Simulation summary

harmonic transition-state theory on r2SCAN+rVV10//rev-vdW-DF2 predicts that bond cleavage in (CH<sub>3</sub>)<sub>3</sub>CNH<sub>2</sub>* to yield CH<sub>3</sub>C(CH<sub>2</sub>)(CH<sub>3</sub>)NH<sub>2</sub>* and H* on Rh(111) with an acetylacetonate adlayer of 1.9 ligands nm⁻² (1.57 nm² cell, acac: acetylacetonate) (remark: the same calculation in rev-vdW-DF2 missed its lab check on clean surfaces' barriers; the slab's lower magnetic state isn't used; may be too fast, as any rise to the separated fragments isn't counted) has a log10 k<sub>fwd</sub> (s⁻¹) at 200 °C of 7.3, a log10 k<sub>fwd</sub> (s⁻¹) at 300 °C of 8.2 and a log10 k<sub>fwd</sub> (s⁻¹) at 400 °C of 8.9.

r2SCAN ΔSCF on r2SCAN+rVV10 geometries gives a surface Zr atom (bonded to 6 O, and to N of the adsorbate; 0.8 Å below the adsorbate-free surface's top heavy atom; one of 2 alike) beside intact adsorbed Zr(NMe2)4 on bare m-ZrO<sub>2</sub>(-111) surface (surface coverage 0.75 nm⁻²) (remark: its lab check passed, but had no case like this; its calibration, in a metal, may not carry over; at best metastable, as a reacted form is lower; less sure for a transition metal in a compound) a Zr 3d5/2 core-level binding energy (CLBE, from the surface's pre-adsorption vacuum level, aligned to one measured peak) of 186.46 eV.

PBE0-D3(BJ)/SMD//B3LYP-D4 with no outer waters gives the aqueous conversion of [Fe(C6H5O7)(OH)(H2O)2]²⁻ (octahedral, quintet, ligand bound by 1 alcohol OH and 2 carboxyl O, protonated at coordinated alcohol O) to [Fe(C6H5O7)(OH)(H2O)]²⁻ (trigonal bipyramidal, quintet, ligand bound by 1 alcohol OH and 2 carboxyl O, protonated at coordinated alcohol O) (balanced by liquid water; ligand, in any protonation state: citrate) (remark: not checked against measurements) a standard free energy change ΔG° at 25 °C of -1.5 kJ/mol.

BEEF-vdW + harmonic transition-state theory on rescaled rev-vdW-DF2 geometries and vibrations gives outward hopping of O at the Si termination of ZrSi<sub>2</sub>(021) (axes c < a < b, 1.6 O atoms/nm², from the most stable site within 2.58 Å below the surface to the most stable surface site) (remark: not checked against measurements; a lower route may have been missed) a log10 k (k in s⁻¹) at 200 °C of 3.6, a log10 k (k in s⁻¹) at 300 °C of 5.3 and a log10 k (k in s⁻¹) at 400 °C of 6.4.

DD-r2SCAN gives a Ga antisite on the Zn site neighboring an O self-interstitial (Ga<sub>Zn</sub>–O<sub>i</sub>) in GaInO<sub>4</sub>Zn (P2/m) (ordered cations, spin moment of 0 μB in the +1 charge state and 1 μB in the 0 charge state, with the +1 state in a metastable geometry) (remark: one charge is never the lowest (negative U); the pair isn't bound at some charges) a transition level ε(1+/0) measured from the VBM of 2.58 eV and a transition level ε(1+/0) measured down from the CBM of 1.50 eV.

ωB97M-V//r2SCAN+rVV10 predicts that SiH(NMe2)3 adsorbed on bare GaN(10-10) (coverage 1.01 per nm², intact) (remark: not checked against measurements; at best metastable, as a reacted form is lower in r2SCAN+rVV10) has an adsorption energy, negative when adsorption is favourable of -2.34 eV.

PBEsol + spin-orbit coupling + Landauer transport gives Ta at the Σ3 (111)[1-10] STGB in bcc W (substituted for W, areal solute concentration 5.75 atoms/nm²) (remark: the same calculation in r2SCAN missed its lab check on pure metals' clean boundaries; the functionals differ widely on the added resistance; may not be converged) a ΔRA relative to the clean boundary of 0.19 fΩ m², an ASR (area-specific resistance) of 1.63 fΩ m², an average reflection probability R of 56.4 % and an areal Landauer conductance of 0.3458 ×10¹⁵ S/m².

r2SCAN on r2SCAN+rVV10 geometries gives a surface Mo atom (bonded to 10 Mo, and to W and Cl of the adsorbate; 0.1 Å above the adsorbate-free surface's top heavy atom; one of 2 alike) beside reacted WOCl4 (split into Cl3OW (on Mo) and Cl (on Mo)) on bare Mo(110) (coverage 0.89 per nm²) (remark: other products may be lower) a ground-state Bader charge of Mo of 0.18 e and a Q<sub>Bader</sub> of Mo (final state, incl. core-hole charge) of -0.29 e.

rev-vdW-DF2 predicts that the reaction Ru(C6H6)(chd)* → Ru(cyclo[CCHCHCHCHCH])(chd)* + H* on Al/Ru-terminated RuAl(110) (chd: 1,3-cyclohexadiene) (remark: this method puts whole depositions too far uphill; an adsorbate's ring lies on the surface, and has nearly left its metal) has a reaction energy E<sub>rxn</sub>, non-interacting separate adsorbates of -2.45 eV.

binary-encounter-Bethe (BEB) theory on G0W0 levels//ωB97X-D3(BJ) gives gaseous GeCl(OEt) (name: chloro(ethoxo)germanium) (remark: not checked against measurements) a total cross section for ionization by electron impact at 12 eV of 0.429 Å², a total cross section for ionization by electron impact at 15 eV of 2.14 Å², a total cross section for ionization by electron impact at 20 eV of 5.48 Å², a total cross section for ionization by electron impact at 30 eV of 10.1 Å², a total cross section for ionization by electron impact at 50 eV of 13.8 Å² and a total cross section for ionization by electron impact at 70 eV of 14.5 Å².

HSE06-D3(BJ)//r2SCAN+rVV10 predicts that the etch step (*Ge)(*GeH)GeCl2 + HCl(g) → (*Ge)GeCl3 + *GeH2 (HCl breaking the Ge-Ge chain bond; once the site has reacted with 1 HCl) on Ge(110), with one H on each top Ge atom (1.36 nm² cell) (remark: not checked against measurements) has an adsorption energy E<sub>ads</sub> before reaction (negative = exothermic) of -0.31 eV and a ΔE<sub>rxn</sub> (separated reactants → product, best site found) of 0.72 eV.

harmonic transition-state theory on optB88-vdW//rev-vdW-DF2 predicts that the reaction Ni(CO)4* → Ni(CO)3* + CO* on Ni/Si-terminated NiSi(111) precovered with 7.8 Ni per nm² (1.16 nm² cell) (remark: the same calculation in rev-vdW-DF2 missed its lab check on clean surfaces' barriers; the saddle is mainly another motion than the bond's breaking; may be too fast, as any rise to the separated fragments isn't counted) has a log10 of the reactive sticking probability at 300 °C of 0.0.

r2SCAN on r2SCAN+rVV10 geometries gives an F atom (in F3S; bonded to S; F-S 1.73 Å; one of 2 alike) of reacted SF4 (split into CH3F3S (with CH3 from the slab, with no bond to the surface) and F (on Si)) on (101) surface of α-cristobalite SiO<sub>2</sub> bearing 2.4 trimethylsiloxy and 2.4 OH groups per square nanometer (surface coverage 0.61 nm⁻²) (remark: one of several forms of this termination; other products may be lower) a ground-state Bader charge of F of -0.67 e, a Q<sub>Bader</sub> of F (final state, incl. core-hole charge) of 0.03 e, a number of electrons gained by the adsorbate on core-hole formation from Bader analysis, which overestimates the charge transfer of 0.21 and a range (max − min) of F 1s shifts over like atoms in the initial-state approximation of 0.08 eV.

DFT (r2SCAN) predicts that a Cl dopant on an O site neighboring an Y dopant on an Al site (Cl<sub>O</sub>–Y<sub>Al</sub>) in alpha-Al<sub>2</sub>O<sub>3</sub> (net charge +1 e) (remark: such values missed their lab check, which had only other elements) has an initial-state Al 2p core-level binding-energy shift relative to the perfect crystal (single atom 2.5 Å from the defect center, lower value of the 2 inequivalent sites at that distance) of 0.42 eV, an initial-state chemical shift of the aluminum 2p binding energy, referenced to the perfect lattice, for the atom with the higher value of 2 distinct kinds lying 2.5 Å from the centre of the defect of 0.49 eV and an initial-state Al 2p core-level binding energy shift relative to the pristine crystal for an atom 3.1 Å from the defect center of 0.50 eV.

harmonic transition-state theory on r2SCAN+rVV10//rev-vdW-DF2 predicts that the dissociation step *Hf(NH<sub>3</sub>)Cl<sub>3</sub> → *HfCl<sub>3</sub> + *NH<sub>3</sub> on the (100) facet of HfN terminated by both Hf and N (remark: the same calculation in rev-vdW-DF2 missed its lab check on barriers) has a log10 k<sub>fwd</sub> (s⁻¹) at 200 °C of 5.7, a log10 k<sub>fwd</sub> (s⁻¹) at 300 °C of 6.8, a log10 k<sub>fwd</sub> (s⁻¹) at 400 °C of 7.6 and a log10 of the reverse rate coefficient in s⁻¹ per surface site at 300 °C, for unit coverages of the reacting species of 7.5.

harmonic transition-state theory on rev-vdW-DF2 predicts that the reaction MoCp2* + H* → Mo(Cp)* + CpH* on Si-terminated hexagonal MoSi2(10-11) (remark: this method missed its lab check on barriers; the path may rise further; only an estimate, as no saddle converged) has a log10 of the reverse rate coefficient in s⁻¹ per surface site at 300 °C, for unit coverages of the reacting species of -1.4.

DFT (r2SCAN) predicts that interstitial B in InAl3P4 (P-43m) (an ordered alloy) (remark: the spin is unsure; a lower state may be missing) has a m<sub>loc</sub>(B), q = 0, PAW-sphere projection of 0.25 μB.

DFT (PBEsol) gives the band of the N-H stretch of weakly hydrogen-bonded NH bonded to Al and Hf (one mode per cell) at the reacting site before the step N-H* + N-Hf(NH2)3* → (N)2Hf(NH2)2* + NH3 (earlier: HfCl4 binds at N-H and loses Cl as HCl, then NH3 replaces the grafted group's Cl with NH2, releasing HCl (three times)) on AlN(10-10) surface with each top-layer Al capped by one NH<sub>2</sub> and each top-layer N by one H (cell covering 0.9 square nanometres) (remark: not checked against measurements; another conformer than in r2SCAN+rVV10; rough, from few k-points) an IR intensity per cell summed over both in-plane directions of 300 km/mol.

DD-PBE0 on HSE06 geometries gives Pt on Si's site next to interstitial Li in diamond cubic Si (Fd-3m) (charge 0, spin 1/2, about C1 symmetry, nucleus: Si with 4 Si at 2.35 to 2.36 Å, 5.96 Å from the atom with the most spin, mean of 2 alike) (remark: the ground state is unsure) a Voronoi atomic spin population ρ of 0.031 electrons.

r2SCAN ΔSCF predicts that S on O's site next to Ti on Hf's site in monoclinic HfO2 (P21/c) (charge +2, on the O site with 3 Hf at 2.04 to 2.14 Å, atom: O with 1 S at 1.68 Å, 1 Ti at 2.19 Å and 2 Hf at 2.22 to 2.26 Å, 1.7 Å from the defect) (remark: such values missed their lab check) has an O 1s XPS chemical shift vs. the equivalent site in the defect-free crystal of 2.42 eV, an O 1s core-level shift with respect to the site-averaged pristine bulk value of 2.17 eV, an initial-state component of the oxygen 1s XPS chemical shift, referenced to the same crystallographic site in the defect-free host of 2.68 eV and a screening contribution to the O 1s binding-energy shift with respect to the corresponding site in the pristine crystal of -0.26 eV.

LAK on r2SCAN geometries gives an In atom (bonded to 6 O at 2.10 to 2.25 Å) in amorphous In-Ga oxide (In:Ga = 3:1) (defect-free, quenched sample 5) (remark: such values missed their lab check, which had only other elements; a learned potential made the glass) a C_Q(¹¹⁵In) of 113 MHz.

rev-vdW-DF2 gives atomic Al adsorbed on Al/Co-terminated CoAl(110) precovered with 7.7 Al(CH3) per nm² (0.91 nm² of surface per periodic cell) a ΔΦ<sub>ads</sub> of 0.08 eV and a highest unscaled harmonic adsorbate frequency ω<sub>max</sub> of 286 cm-1.

HSE06 on r2SCAN geometries gives an O atom (bonded to 1 In, 1 Ga and 1 Zn; to 2 In, 1 Ga and 1 Zn without the defect; 2.64 Å from the defect) at an O vacancy holding two H (charge 0; as two H on metals; the missing O was bonded to 2 In and 1 Ga; nearest metals In at 1.8 Å, Ga at 2.0 Å, In at 2.9 Å, Zn at 3.1 Å and In at 3.3 Å) in non-crystalline In–Ga–Zn oxide with [In]:[Ga]:[Zn] = 3:1:1 (remark: such values missed their lab check; a learned potential made the glass; includes a lasting rearrangement of the glass) a NQCC C_Q for ¹⁷O of 5.56 MHz.

rev-vdW-DF2 gives solid Ba(C11H21N2)2 (C11H21N2 has SMILES CC(=CC(C)=NC(C)C)[N-]C(C)C) (hypothetical molecular crystal, C2/c, primitive cell containing 2 f.u., structure prototype: the Sr analog) (remark: this method missed its lab check on differences between like compounds; melting and decomposition are ignored; this method overstates metal-organics' vapor pressures, on average over tenfold; a very soft mode may overstate the entropy and pressure; this functional's sublimation energies depend on the pseudopotentials) a log10 of the 25 °C saturation vapor pressure in Pa of -6.1, a log10 of the 125 °C saturation vapor pressure in Pa of 0.4, a log10 of the 175 °C saturation vapor pressure in Pa of 2.5, a log10 of the 225 °C saturation vapor pressure in Pa of 4.2 and a sublimation temperature T<sub>sub</sub> at a vapour pressure of 1 mmHg of 438 K.

DD-PBE0 on HSE06 geometries gives Cr on C's site in C (Fd-3m) (charge 0, spin 1, about Td symmetry, nucleus: C with 4 C at 1.54 Å, 3.56 Å from the atom with the most spin, mean of 6 alike) an A<sub>iso</sub>(¹³C) of 0.14 MHz, a ¹³C anisotropic hyperfine parameter b (A∥ = a + 2b) of 0.48 MHz and a Voronoi atomic spin population ρ of 0.000 electrons.

r2SCAN-D4//ωB97X-D3(BJ) predicts that the gas-phase protolysis Ni(CH2CHCH2)Cp + CH3C(O)OH → Ni(CH3C(O)O)Cp + CH3CHCH2 (remark: the same calculation in ωB97M-V missed its lab check on activation energies) has an activation enthalpy at 298 K relative to the separated reactants on the triplet surface of 37.5 kJ/mol.

r2SCAN+rVV10 on rev-vdW-DF2 geometries gives an ordered monolayer of the thiol C18H38S (R-SH → RS* + ½ H2, R = octadecyl) on clean Ni(111) single-crystal surface (remark: not checked against measurements; a small difference, which magnifies errors) an energy change per molecule added on taking the packing density from 3.85 to 4.81 per nm² (negative if energy is released) of -3.4 eV and an energy change per molecule added on taking the packing density from 4.81 to 5.50 per nm² (negative if energy is released) of -3.3 eV.

DFT (r2SCAN) gives an As dopant on a Ge site neighboring a Ga dopant on a Ge site (As<sub>Ge</sub>–Ga<sub>Ge</sub>) in tetragonal GeO<sub>2</sub> (charge 0, atom: O with 1 As at 1.80 Å, 1 Ge at 1.92 Å and 1 Ga at 1.97 Å, 1.8 Å from the defect) a ground-state Bader charge of O of -1.24 e and an O Bader charge variation ΔQ with respect to the perfect lattice of 0.05 e.

RPBE on rescaled r2SCAN geometries gives the substitutional Mn-Ru pair (both on Cu sites) in Cu (Fm-3m) (108-site supercell, 4.39 Å apart on lattice sites 4.37 Å apart, 2 shared host neighbours, parallel moments) (remark: the same calculation in r2SCAN missed its lab check on indium's pairs in Cu and Ag) an E<sub>b</sub> (positive if bound) of 0.049 eV.

RPBE on r2SCAN geometries gives Mg_Ti in a-Ti<sub>38</sub>B<sub>25</sub>N<sub>37</sub> (mean across local environments, one per site) (remark: not checked against measurements; a learned potential made the glass) an E<sub>sub</sub> (vs. bulk Mg and bulk Ti) of 1.44 eV.

DFT (r2SCAN) predicts that an O atom (bonded to 1 In and 2 Ga; 3.82 Å from the defect) at interstitial H (charge +1; as a hydroxyl; nearest metals Ga at 2.5 Å, Ga at 2.6 Å, Ga at 2.8 Å, Ga at 2.9 Å and In at 3.1 Å) in amorphous indium-gallium oxide (1:2 In:Ga) (remark: not checked against measurements; a learned potential made the glass; includes a lasting rearrangement of the glass; without the cell's charged background, about 0.2 eV higher per unit of positive charge; with the core hole its sign may differ) has an initial-state O 1s binding energy relative to the average for oxygen in the defect-free film of -0.09 eV and an O 1s binding energy shift without final-state effects, relative to the same atom in the absence of the defect of 0.24 eV.

HISS + transition-state theory with r2SCAN prefactors predicts that amorphous indium zinc oxide (In:Zn = 2:1 in atomic ratio) with interstitial chlorine (per-site values, averaged) (remark: a learned potential made the glass; not checked against measurements; a lower hop is often missed; one hop doesn't show how mobile it is) has a log10 of the lowest-barrier Cl jump rate, s⁻¹, charge state -1, T = 100 °C of -5.2, a log10 of the lowest-barrier Cl jump rate, s⁻¹, charge state -1, T = 250 °C of 0.0 and a log10 of the lowest-barrier Cl jump rate, s⁻¹, charge state -1, T = 400 °C of 2.8.